DFT results

crystal	space group	case	functional	remark	harmonic mean of the directional hole effective masses [m_0]
HfZrSn2O8	#89	-	WC	doubtful	1.669
C16H4Cl4N4	#2	under 1 GPa	r2SCAN+D3(BJ)	doubtful	1.372